Compound, Symmetry, Functional, Result
InScZnSe3, Cmcm, r2SCAN + spin-orbit coupling, valence spin splitting 0.00 meV; valence spin splitting coefficient α 0.00 eV Å; conduction spin splitting 0.00 meV; conduction spin splitting coefficient α 0.00 eV Å
C15H10ClNO, P-1, r2SCAN + spin-orbit coupling, valence spin splitting 0.00 meV; valence spin splitting coefficient α 0.00 eV Å; conduction spin splitting 0.00 meV; conduction spin splitting coefficient α 0.00 eV Å
Sr6N2Po3, I4/mmm, r2SCAN + spin-orbit coupling, valence spin splitting 0.00 meV; valence spin splitting coefficient α 0.00 eV Å; conduction spin splitting 0.00 meV; conduction spin splitting coefficient α 0.00 eV Å
C2H6Cl4STe, P2_1/c, r2SCAN + spin-orbit coupling, valence spin splitting 0.00 meV; valence spin splitting coefficient α 0.00 eV Å; conduction spin splitting 0.00 meV; conduction spin splitting coefficient α 0.00 eV Å
Ga5CuSe8, P-42m, r2SCAN + spin-orbit coupling, valence spin splitting 0.00 meV; conduction spin splitting 0.00 meV; conduction spin splitting coefficient α 0.10 eV Å
CaHfP2O8, C2/m, r2SCAN + spin-orbit coupling, valence spin splitting 0.00 meV; valence spin splitting coefficient α 0.00 eV Å; conduction spin splitting 0.00 meV; conduction spin splitting coefficient α 0.00 eV Å
ReBa2RbN4, Pmn2_1, r2SCAN + spin-orbit coupling, valence spin splitting 12 meV; conduction spin splitting 8 meV; conduction spin splitting coefficient α 0.05 eV Å
Cs3InI4, Cmmm, r2SCAN + spin-orbit coupling, valence spin splitting 0.00 meV; valence spin splitting coefficient α 0.00 eV Å; conduction spin splitting 0.00 meV; conduction spin splitting coefficient α 0.00 eV Å
SbICl6, P-1, r2SCAN + spin-orbit coupling, valence spin splitting 0.00 meV; valence spin splitting coefficient α 0.00 eV Å; conduction spin splitting 0.00 meV; conduction spin splitting coefficient α 0.00 eV Å
AgBa2Si3, Fddd, r2SCAN + spin-orbit coupling, valence spin splitting 0.00 meV; valence spin splitting coefficient α 0.00 eV Å; conduction spin splitting 0.00 meV; conduction spin splitting coefficient α 0.00 eV Å
Na2K3CsSb2, P3m1, r2SCAN + spin-orbit coupling, valence spin splitting 0.00 meV; conduction spin splitting 0.00 meV; conduction spin splitting coefficient α 0.06 eV Å
Nb3O7Cl, Pnma, r2SCAN + spin-orbit coupling, valence spin splitting 0.00 meV; valence spin splitting coefficient α 0.00 eV Å; conduction spin splitting 0.00 meV; conduction spin splitting coefficient α 0.00 eV Å